Simulation summary

According to rev-vdW-DF2//r2SCAN+rVV10, the etch step (*Si)2SiF2 + HCl(g) → (*Si)SiClF2 + *SiH (HCl breaking the Si-Si back bond; once the site has reacted with 1 F2) on Si(100)(2×1) with two F atoms per dimer (one on each Si) (cell area 1.18 nm²) (remark: r2SCAN+rVV10 missed its lab check on barriers) has an activation barrier (from the adsorbed state) of 1.59 eV, a transition-state energy (relative to the separated reactants) of 1.41 eV, a reverse barrier of 2.10 eV and an overall barrier (largest rise from any state to a later one) of 1.59 eV. According to HSE06-D3(BJ)//r2SCAN+rVV10, the etch step (*O)3Si(OH) + HF(g) + HF(g) → (*O)2SiF(OH) + *OH + HF(g) (HF breaking the Si-O back bond, with a second HF as the proton's relay) on amorphous SiO2 with a free OH density of 1.4 nm⁻² (Si center with Si-O distances of 1.62, 1.64, 1.64 and 1.66 Å before reaction, 1.66 Å bond cleaved, 1.45 nm² simulation cell) (remark: r2SCAN+rVV10 missed its lab check on barriers; a higher saddle may lie on the way; one patch of a glass that a learned potential made; one site of one small amorphous model; other bonds change too; the surface is metastable, as it has a lower form) has an activation barrier (from the adsorbed state) of 1.49 eV, a transition-state energy (relative to the separated reactants) of 0.27 eV and a reverse barrier (from the adsorbed products) of 2.95 eV.